Relaxed structures from a DFT study of the gas-phase reaction MoOF4 + Si(OOH)(OSiH3)3 → Mo(OOSi(OSiH3)3)(OH)F4; second reactant: a molecular model of a hydroperoxide, surface modeled: silica

They can include metastable forms and fragments. Learned potentials proposed many of the starting structures.

A free molecule (4 F, 10 H, 1 Mo, 6 O and 4 Si atoms, singlet), relaxed in ωB97X-D3(BJ):
25
pbc="F F F"
Mo -1.484 -1.911 0.038
F -3.128 -1.597 -0.684
F -1.995 -0.742 1.42
F 0.191 -1.779 0.835
F -2.113 -3.169 1.246
O -1.102 -3.512 -0.865
H -1.374 -4.296 -0.365
O -0.673 -1.347 -1.601
O -0.944 -0.136 -0.914
Si 0.456 0.858 -0.567
O 0.335 2.054 -1.624
Si -0.413 3.528 -1.693
H 0.356 4.504 -0.883
H -1.792 3.407 -1.159
H -0.441 3.945 -3.112
O 0.203 1.368 0.916
Si 0.056 1.24 2.561
H -1.322 1.613 2.942
H 0.401 -0.126 3.006
H 1.017 2.213 3.137
O 1.762 0.001 -0.835
Si 2.771 -1.268 -0.51
H 4.037 -0.986 -1.227
H 3.025 -1.336 0.947
H 2.173 -2.525 -1.01
